DFT results

[HSE06 with r2SCAN's spin-orbit shift] HgI2 on PdSe2: calculated lower sheet's gap = 2.25 eV, calculated upper sheet's gap = 2.56 eV
[r2SCAN meta-GGA] YFe4Si2 (Pnnm): volume = 14.2 Å³ per atom
[r2SCAN+rVV10] tetragonal MgF2(100)/tetragonal Si3Ge(112) [diamond structure (110)] interface: work of separation = 0.637 J/m², shortest distance across = 1.73 Å, interface dipole = -0.812 eV
[r2SCAN+rVV10] orthorhombic MoO3(100)/tetragonal HfO2(100) interface: work of separation = 0.657 J/m², shortest distance across = 2.23 Å, interface dipole = 0.604 eV